* SnGeSi5C5 in Cm: DFT (LDA) (remark: doubtful: it includes the strain energy of another functional's geometry) alloy formation enthalpy from the Cm parent compounds Ge<sub>2</sub>Si<sub>5</sub>C<sub>5</sub> and Sn<sub>2</sub>Si<sub>5</sub>C<sub>5</sub> -33.71 meV atom⁻¹